Computed values

PBEsol on HSE06 geometries gives a complex of lanthanum substituting for hafnium and scandium substituting for hafnium in ordered Hf0.5Zr0.5O2 in #7 (polar orthorhombic phase, Hf and Zr in alternate (001) planes, charge -1, spin 1/2, about C1 symmetry, nucleus: Hf with 7 O at 2.05 to 2.20 Å, 3.12 Å from the atom with the most spin) (remark: this charge is never the stable one; the isotropic part lacks core polarization) a ¹⁷⁷Hf Fermi contact hyperfine interaction of -7.96 MHz and a ¹⁷⁷Hf dipolar HFC A_dip (A∥ = A_iso + 2A_dip) of -0.24 MHz.
(RPA+rSE)@PBEsol//r2SCAN+rVV10 predicts that the reaction NH2(surface) + HBr(g) → Br(surface) + NH3(g) on AlN(10-10), with one NH2 on each top Al and one H on each top N, after replacing 2.2 NH2 per nm² by Br (0.93 nm² cell) (remark: not checked against measurements) has an avg. reaction energy, zero to current coverage of -0.92 eV.
GGA-PBEsol gives B diffusion along the Σ5 (001) twist grain boundary in bcc W (remark: the same calculation in r2SCAN missed its lab check) a diffusion activation energy along [310], including any defect formation of 2.11 eV, a diffusion activation energy along [-130], including any defect formation of 2.10 eV, an activation energy difference relative to bulk diffusion, along the easiest direction of 0.50 eV and a Qgb − Qv + E_seg (minimum over directions, E_seg < 0 for segregation) of -3.82 eV.
r²SCAN gives an O atom (neighbours Zn at 1.89 Å (which has 4 O), Zn at 1.92 Å (4 O), In at 2.15 Å (5 O); 3.09 Å from the defect) at an O vacancy holding one H (charge -1; as H on metal; the missing O was bonded to 2 In and 2 Zn; nearest metals In at 2.2 Å, In at 2.3 Å, Zn at 2.4 Å, Ga at 2.9 Å and Zn at 3.0 Å) in a-InGaZnO (In:Ga:Zn = 2:1:3) (remark: not checked against measurements; a learned potential made the glass; it may ionize in a larger cell; metals trap two of the electrons, and in HSE06 such forms are almost never as stable as charge +1; without the cell's charged background, about 0.2 eV higher per unit of positive charge; with the core hole its sign may differ) an O 1s binding energy shift in the initial-state approximation, relative to the O mean in the pristine film of -0.41 eV and an O 1s BE shift (initial state only, same atom, defective minus pristine) of -0.27 eV.
DD-r2SCAN predicts that a complex of boron substituting for silicon and zirconium substituting for silicon in low quartz (SiO2) (ground-state configuration in each charge state) (remark: the supercell may bias an open shell's anisotropy; not checked against measurements) has a lowest principal value of the force dipole tensor at defect charge q = 0 (positive when it dilates the crystal) of -7.9 eV, an intermediate eigenvalue of the elastic dipole tensor in charge state 0 (positive for lattice expansion) of 2.3 eV and a P1 in the 0 charge state (elastic dipole principal values ordered P1 ≥ P2 ≥ P3, positive for dilatation of the crystal) of 8.2 eV.
r²SCAN predicts that a Ga atom (bonded to 4 O; to 5 O without the defect; 2.40 Å from the defect) at an O vacancy (charge 0; the missing O was bonded to 3 In and 1 Ga; nearest metals In at 1.7 Å, In at 2.0 Å, In at 2.4 Å, Ga at 2.4 Å and Ga at 3.4 Å) in amorphous InGaO_x (In/Ga = 1/1) (remark: not checked against measurements; a learned potential made the glass; with the core hole its sign may differ) has a Ga 1s binding energy shift in the initial-state approximation, relative to the Ga mean in the pristine film of 0.34 eV and a Ga 1s BE shift (initial state only, same atom, defective minus pristine) of 0.43 eV.
harmonic transition-state theory on rev-vdW-DF2 predicts that the reaction RhCp(CO)2* → Rh(CO)2* + (Cp)* on Rh(211) precovered with 11.2 H per nm² (cell cross-section 1.78 nm^2) (remark: this method missed its lab check on clean surfaces' barriers; an adsorbate's ring lies on the surface, and has nearly left its metal; only an estimate, as no saddle converged; may be too fast, as any rise to the separated fragments isn't counted) has a log10(kf/s⁻¹) at 200 °C of 5.8, a log10(kf/s⁻¹) at 300 °C of 7.1 and a log10(kf/s⁻¹) at 400 °C of 8.0.
HSE06 on r2SCAN geometries gives an O atom (neighbours Zn at 1.99 Å (which has 4 O), In at 2.10 Å (5 O), In at 2.20 Å (5 O), In at 2.38 Å (5 O); 3.97 Å from the defect) at an O vacancy (charge +2; the missing O was bonded to 4 In; nearest metals In at 2.2 Å, In at 2.2 Å, In at 2.4 Å, In at 2.4 Å and In at 3.0 Å) in amorphous InZnO_x (In/Zn = 5/1) (remark: such values missed their lab check; a learned potential made the glass) a ¹⁷O quadrupolar coupling constant C_Q of -1.86 MHz and a quadrupole asymmetry parameter η of 0.07.
r2SCAN+rVV10 predicts that a Hf atom (in Cl2HHfO; bonded to O and 2 Cl, and to 3 O of the surface) of the adsorbed product of the step O-HfCl3* + H2O → O-HfCl2(OH)* + HCl (earlier: HfCl4 binds at O-H and loses Cl as HCl) on amorphous InGaZnO4 with 6.9 OH per nm² (coverage 0.86 per nm²) (remark: one small patch, and a learned potential made the glass; the surface is metastable, as it has a lower form; the product may have lower forms) has a hafnium–oxygen bond length of 2.12 angstrom, a smallest bond length d(Hf–Cl) of 2.40 angstrom, a length of the longest hafnium–chlorine bond of 2.49 angstrom, a shortest Hf(adsorbate)–O(surface) bond length of 1.96 angstrom, a longest adsorbate–surface Hf–O bond of 2.26 angstrom and a height h above the top non-H atom of the adsorbate-free slab of 0.3 angstrom.
RPBE on r2SCAN geometries predicts that vanadium diffusion via vacancies in TaSi2 in #180 (Ta-site substitutional–vacancy pair, vacancy also on the Ta site) (remark: not checked against measurements) has a vacancy–solute binding energy, positive for attraction of 0.06 eV.
harmonic transition-state theory on rev-vdW-DF2 gives the reaction Ir(C2H4)2(Cp)* + H* → Ir(C2H4)2* + CpH* on Si-terminated IrSi(011) (axes b < a < c) (remark: this method missed its lab check on barriers; the path may rise further; the barrier may be far too high, as the path may not begin at the reactant's lowest pose; only an estimate, as no saddle converged) a log10 of the forward rate constant in s⁻¹ at 200 °C, per site at unit coverages of -3.0, a log10 of the forward rate constant in s⁻¹ at 300 °C, per site at unit coverages of 0.2, a log10 of the forward rate constant in s⁻¹ at 400 °C, per site at unit coverages of 2.4 and a 300 °C reverse rate constant per site at unit coverages, log10(k/s⁻¹) of -14.5.
PBEsol on rescaled r2SCAN geometries gives a freestanding [001]-oriented nanowire, 1.06 nm in diameter, of TiSi in #62 (30 atoms per unit cell, composition Ti15Si15) (remark: this method missed its lab check on elements' work functions) an electron work function of 4.22 eV.